Simulation summary

Within r²SCAN0, Zn<sub>2</sub>Sn<sub>3</sub>MgO<sub>6</sub> [Pm] is found to have a computed largest energy gap near the Fermi level of 3.119 eV and a computed E<sub>gap</sub> (HOMO-LUMO) of 3.119 eV.

Within PBEsol+D3(BJ), CdHgI4 [P-4m2] is found to have a computed largest energy gap near the Fermi level of 1.361 eV and a computed E<sub>gap</sub> (HOMO-LUMO) of 1.361 eV.

Within GGA-PBE, substitutional As on the Si site (As<sub>Si</sub>) (site 1 of 11) in Ge<sub>3</sub>Si<sub>11</sub> [R3m] (sublattice concentration 1/33) is found to have a computed largest energy gap near the Fermi level of 0.393 eV and a computed E<sub>gap</sub> (HOMO-LUMO) of 0.000 eV.

Substitutional Sn on the As site (Sn<sub>As</sub>) in Al<sub>2</sub>AsSb [P3m1] (sublattice concentration 1/9) was studied in GGA-PBEsol, where its computed largest energy gap near the Fermi level equals 0.325 eV and its computed E<sub>gap</sub> (HOMO-LUMO) equals 0.000 eV.